Q: What does transition-state theory on ωB97M-V//r²SCAN+rVV10 give for trihydrido(trimethylamine)aluminium adsorbed on a full inhibitor layer of (dimethylamino)trimethylsilane (bound by SiMe3(NMe2) + H* → SiC3H9* + C2H7N; 2.8 per nm²), less one molecule per cell, on amorphous SiO2 with 4.1 OH per nm² (1.45 nm² cell, gas at 10 Pa) (remark: not checked against measurements; one patch of a glass that a learned potential made; the slab has a lower form; with estimated vibrations)?
A: The log10 of the equilibrium fractional coverage by the intact molecule at 250 °C, ignoring reactions is -6.6.